First-principles data

According to PBEsol, N_Ga⁰ (site 1 of 3) in Ga₃SiCN₃ (No. 6) (periodic cell with 32 atoms) has a net μ_spin per cell of 2 μ_B and a maximum site-projected spin moment of 0.591 μ_B.
According to WC, Ru_Hf in scheelite hafnium germanate (12.5% Ru doping) has a net μ_spin per cell of 2 μ_B and a maximum site-projected spin moment of 1.441 μ_B.
According to PBEsol+U, Co substituting for Mg in ilmenite-type MgGeO3 (R-3) (1 in 8) has a net μ_spin per cell of 3 μ_B and a maximum site-projected spin moment of 2.704 μ_B.
At the LDA level, S substituting for Cl (site 1 of 2) in Cs4AuHCl2 (P2/m) (1 in 8) shows a net μ_spin per cell of 1 μ_B and a maximum site-projected spin moment of 0.602 μ_B.
At the r2SCAN level, Bi_Mn in quadruple perovskite CaCu₃Mn₄O₁₂ (1/8 substitution) (remark: doubtful: the moment doesn't fit the electron count, so bands are partly filled on this k-mesh) shows a net μ_spin per cell of 27.87 μ_B and a maximum site-projected spin moment of 2.948 μ_B.
At the r2SCAN+rVV10 level, V_Ge⁰ (next to 3 Te) in Ge₂Bi₂STe₄ (No. 160) (periodic cell with 36 atoms) (remark: doubtful) shows a net μ_spin per cell of 0.222 μ_B and a maximum site-projected spin moment of 0.066 μ_B.
According to r2SCAN, Ce_Y (site 1 of 2) in cubic yttrium(III) oxide (No. 206) (1/16 substitution) has a net μ_spin per cell of 1 μ_B and a maximum site-projected spin moment of 0.915 μ_B.
According to PBEsol, Se substituting for O (site 3 of 3) in Ba2LaRuO6 (P-1) (1 in 24) (remark: not the ground state; doubtful: two programs disagree under PBEsol) has a net μ_spin per cell of 6 μ_B.
According to r2SCAN, Hg substituting for Tl in TlBr (P63/mmc) (1 in 18) has a net μ_spin per cell of 1 μ_B and a maximum site-projected spin moment of 0.444 μ_B.
According to r2SCAN, Cr substituting for Si in MgSiO3 post-perovskite (Cmcm) (25% Cr) has a net μ_spin per cell of 2 μ_B and a maximum site-projected spin moment of 1.826 μ_B.
At the SCAN+rVV10 level, vanadium replacing Te (site 3 of 3) in α-arsenic(III) telluride (1/18 substitution) (remark: doubtful: the moment doesn't fit the electron count, so bands are partly filled on this k-mesh) shows a net μ_spin per cell of 1.454 μ_B and a maximum site-projected spin moment of 2.329 μ_B.
According to BEEF-vdW, Cs_Ba in Ruddlesden-Popper Ba₂ZrO₄ (1/10 substitution) (remark: doubtful) has a net μ_spin per cell of 0.997 μ_B.
According to MS1, V_Ra⁰ in Ra₂ZnTeO₆ (No. 225) (periodic cell with 30 atoms) has a net μ_spin per cell of 1.999 μ_B and a maximum site-projected spin moment of 0.197 μ_B.
According to PBEsol, Cu substituting for Zn in Mg3ZnO4 (C2/c) (1 in 4) has a net μ_spin per cell of 1 μ_B.
According to r2SCAN, Te_Cl in a sheet of MnSn₂O₂Cl₂ (1/10 substitution) (remark: not the ground state) has a net μ_spin per cell of 24 μ_B and a maximum site-projected spin moment of 4.331 μ_B.
According to BLYP+D3, a neutral H interstitial in Sr2TeBr2 (R-3m) (35-atom cell) has a net μ_spin per cell of 1 μ_B and a maximum site-projected spin moment of 0.394 μ_B.
At the LDA level, V_As⁰ (site 2 of 3) in Ga₇P₂As₅ (No. 119) (periodic cell with 28 atoms) (remark: doubtful) shows a net μ_spin per cell of 0.128 μ_B and a maximum site-projected spin moment of 0.011 μ_B.
According to PBEsol, C_N (site 2 of 4) in InGa₃Al₂N₆ (No. 25) (1/12 substitution) (remark: doubtful) has a net μ_spin per cell of 0.310 μ_B and a maximum site-projected spin moment of 0.099 μ_B.
At the r2SCAN level, N_O in Cs₄RbCuO₂Se (No. 123) (1/8 substitution) shows a net μ_spin per cell of 1 μ_B and a maximum site-projected spin moment of 0.500 μ_B.
At the PBEsol level, P_O in AuOCl (gold oxychloride) (No. 148) (1/12 substitution) shows a net μ_spin per cell of 1 μ_B and a maximum site-projected spin moment of 0.235 μ_B.
According to r2SCAN, Ag_Ca (8-fold site) in Ca₄IrO₆ (No. 167) (1/16 substitution) has a net μ_spin per cell of 5 μ_B and a maximum site-projected spin moment of 0.649 μ_B.
At the r2SCAN level, Pb substituting for Al in Na3AlF6 (P21/c) (1 in 4) shows a net μ_spin per cell of 1 μ_B and a maximum site-projected spin moment of 0.235 μ_B.
At the r2SCAN level, V_Ga⁰ (site 1 of 3) in GaAlAs₂ (No. 156) (periodic cell with 48 atoms) (remark: doubtful: the moment doesn't fit the electron count, so bands are partly filled on this k-mesh) shows a net μ_spin per cell of 1.11 μ_B and a maximum site-projected spin moment of 0.259 μ_B.
At the PBEsol level, Pd_Cu in CaCu₂SiS₄ (No. 121) (1/8 substitution) shows a net μ_spin per cell of 0.999 μ_B and a maximum site-projected spin moment of 0.364 μ_B.
At the PBEsol+SOC level, V_Ca⁰ in SrCaNI (No. 186) (periodic cell with 32 atoms) shows a net μ_spin per cell of 1.93 μ_B, a maximum site-projected spin moment of 0.379 μ_B and a largest magnitude of the atomic orbital moment μL of 0.002 μ_B.
According to MVS, Sc_Ge in MgAgAs-type TiPtGe (1/8 substitution) has a net μ_spin per cell of 1 μ_B and a maximum site-projected spin moment of 0.399 μ_B.
At the LDA level, N substituting for O in Na2SO3 (P-3) (1 in 18) shows a net μ_spin per cell of 1 μ_B and a maximum site-projected spin moment of 0.368 μ_B.
At the PBEsol level, As_S (6-fold site) in SrCuInS₃ (No. 63) (1/18 substitution) (remark: doubtful) shows a net μ_spin per cell of 0.151 μ_B and a maximum site-projected spin moment of 0.021 μ_B.
At the TM level, a neutral Cr vacancy in K2Cr2O7 (C2/c) (44-atom cell) (remark: doubtful: the run may have ended in a false, metastable or unconverged electronic or spin state) shows a net μ_spin per cell of 0.000 μ_B and a maximum site-projected spin moment of 0.755 μ_B.
According to TM, Hf_Co in hcp cobalt (1/36 substitution) (remark: doubtful) has a net μ_spin per cell of 55 μ_B.
At the PBEsol level, V_K⁰ (site 1 of 2) in KTcCl₃ (No. 9) (periodic cell with 40 atoms) shows a net μ_spin per cell of 0.998 μ_B and a maximum site-projected spin moment of 0.398 μ_B.
According to r2SCAN, Ge_Al (next to 1 As and 3 P) in In₂AlPAs₂ (No. 156) (1/8 substitution) (remark: doubtful: the moment doesn't fit the electron count, so bands are partly filled on this k-mesh) has a net μ_spin per cell of 0.556 μ_B and a maximum site-projected spin moment of 0.097 μ_B.